Ru(cyclo[CH2CHCHCHCHCH])(CO)3 adsorbed on Ru(0001) precovered with 10.1 O per nm², simulation cell of 1.59 nm² in the surface plane; RPBE//rev-vdW-DF2 (remark: the same calculation in rev-vdW-DF2 missed its lab check on clean surfaces; an adsorbed state may be short-lived); change in adsorption energy from the clean surface (positive if weaker): 1.99 eV
SiH3N(CH3)2 adsorbed on Co/Si-terminated CoSi(100) precovered with 1.3 iPr-amd per nm², 1.56 nm² cell, iPr-amd: N,N'-diisopropylacetamidinate; rev-vdW-DF2 (remark: this method missed its lab check on clean surfaces; it may split as it lands; an adsorbed state may be short-lived; the clean surface's cell may differ in width); change in adsorption energy from the clean surface (positive if weaker): 0.84 eV
Ni(CO)3 adsorbed on Ni/Si-terminated NiSi(111) precovered with 5.2 Si per nm², 1.16 nm² cell; rev-vdW-DF2 (remark: this method missed its lab check on clean surfaces; an adsorbed state may be short-lived); change in adsorption energy from the clean surface (positive if weaker): 0.39 eV
Ir(MeCp)(cod) adsorbed on Ir(111) precovered with 1.2 (MeCp) per nm², 1.61 nm² cell, cod: 1,5-cyclooctadiene; RPBE//rev-vdW-DF2 (remark: the same calculation in rev-vdW-DF2 missed its lab check on clean surfaces; it binds differently on the clean surface); change in adsorption energy from the clean surface (positive if weaker): 0.13 eV
AlH3(N(CH3)3) adsorbed on Al/Ni-terminated NiAl(110) precovered with 3.7 (Cp) per nm², simulation cell of 1.64 nm² in the surface plane; RPBE//rev-vdW-DF2 (remark: the same calculation in rev-vdW-DF2 missed its lab check on clean surfaces; the clean surface's cell may differ in width); change in adsorption energy from the clean surface (positive if weaker): 1.59 eV
Co(CH2CHCH2)(CO)3 on Al/Co-terminated CoAl(110) with 6.3 preadsorbed CH3 per nm², simulation cell of 1.6 nm² in the surface plane; optB88-vdW//rev-vdW-DF2 (remark: the same calculation in rev-vdW-DF2 missed its lab check on clean surfaces; the program warned about an electronic state; it binds differently on the clean surface); change in adsorption energy from the clean surface (positive if weaker): -0.06 eV
CH3O on Mo(110) in the presence of preadsorbed Cp (2.3 × 10¹⁴ cm⁻²), simulation cell of 1.75 nm² in the surface plane; rev-vdW-DF2 (remark: this method missed its lab check on clean surfaces; the clean surface's cell may differ in width); change in adsorption energy from the clean surface (positive if weaker): 0.14 eV
Co(CO)3 adsorbed on the Si-terminated CoSi2(111) surface precovered with 16.1 Si atoms/nm², simulation cell of 1.12 nm² in the surface plane; r²SCAN+rVV10//rev-vdW-DF2 (remark: the same calculation in rev-vdW-DF2 missed its lab check on clean surfaces; an adsorbed state may be short-lived); change in adsorption energy from the clean surface (positive if weaker): 0.53 eV
SiH4 adsorbed on Si-terminated C54-TiSi2(111) precovered with 8.8 Si per nm², 1.36 nm² cell; r²SCAN+rVV10//rev-vdW-DF2 (remark: the same calculation in rev-vdW-DF2 missed its lab check on clean surfaces; a pose with a barely broken bond is lower; an adsorbed state may be short-lived); change in adsorption energy from the clean surface (positive if weaker): -0.02 eV
Cu(acac)2 adsorbed on Al-terminated θ-CuAl2(001) precovered with 1.6 acac per nm², 1.83 nm² cell, acac: acetylacetonate; r²SCAN+rVV10//rev-vdW-DF2 (remark: the same calculation in rev-vdW-DF2 missed its lab check on clean surfaces; the surface itself rearranges; the layer rearranges into a higher form than its reference, and a lower one may exist; it may split as it lands; a bond is so stretched that an adsorbate may be little more than its pieces); change in adsorption energy from the clean surface (positive if weaker): 0.31 eV
CH3 adsorbed on Si-terminated IrSi(011) (axes b < a < c) precovered with 3.2 (Cp) per nm², simulation cell of 1.57 nm² in the surface plane; r²SCAN+rVV10//rev-vdW-DF2 (remark: the same calculation in rev-vdW-DF2 missed its lab check on clean surfaces; the clean surface's cell may differ in width); change in adsorption energy from the clean surface (positive if weaker): 0.70 eV
Ru(chd)(CO)3 adsorbed on Al-terminated RuAl(100) precovered with 14.9 Al per nm², 1.61 nm² cell, chd: 1,3-cyclohexadiene; RPBE//rev-vdW-DF2 (remark: the same calculation in rev-vdW-DF2 missed its lab check on clean surfaces; the surface itself rearranges; the layer is metastable; it binds differently on the clean surface); change in adsorption energy from the clean surface (positive if weaker): 0.28 eV
Si2H6 adsorbed on Si-terminated tetragonal MoSi2(112) precovered with 12.1 O per nm², 1.24 nm² cell; rev-vdW-DF2 (remark: this method missed its lab check on clean surfaces; the surface itself rearranges; the layer has a lower arrangement that the search missed; may include a further rebuilding of the surface; it binds differently on the clean surface); change in adsorption energy from the clean surface (positive if weaker): -0.23 eV
Al(N(CH3)2)3 adsorbed on Al/Rh-terminated RhAl(110) precovered with 12.4 F per nm², simulation cell of 1.77 nm² in the surface plane; rev-vdW-DF2 (remark: this method missed its lab check on clean surfaces; the surface itself rearranges; the layer rearranges into a higher form than its reference, and a lower one may exist; an adsorbed state may be short-lived; the layer has a lower arrangement that the search missed; may include a further rebuilding of the surface; it binds differently on the clean surface); change in adsorption energy from the clean surface (positive if weaker): 0.10 eV
OH(ad) on a Rh(111) slab preloaded with 1.9 acac ligands per nm², 1.57 nm² cell, acac: acetylacetonate; r²SCAN+rVV10//rev-vdW-DF2 (remark: the same calculation in rev-vdW-DF2 missed its lab check on clean surfaces; the slab's lower magnetic state isn't used; the clean surface's cell may differ in width); change in adsorption energy from the clean surface (positive if weaker): -0.11 eV
Sc(CH3NC(CH3)NCH2) adsorbed on Al/Sc-terminated Al3Sc(111) precovered with 12.1 N per nm², simulation cell of 1.16 nm² in the surface plane; rev-vdW-DF2 (remark: this method missed its lab check on clean surfaces; the surface itself rearranges; the layer rearranges into a lower form than its reference; the layer has a lower arrangement that the search missed; may include a further rebuilding of the surface; it binds differently on the clean surface); change in adsorption energy from the clean surface (positive if weaker): -2.85 eV